Computed values

The band of the Ge-O stretch of O bonded to Ge and Hf (mixed with the Hf-O stretch of O bonded to Ge and Hf; one mode per cell) at the reacting site after the step O-H* + HfCl4 → O-HfCl3* + HCl on fully passivated Ge(100)-2×1 with one OH on each dimer atom along one side of the row and one H on each along the other (simulation cell of 1.3 nm²) was studied in PBEsol (remark: the product may have lower forms), where its average length of the bonds undergoing the stretching vibration equals 1.808 Å.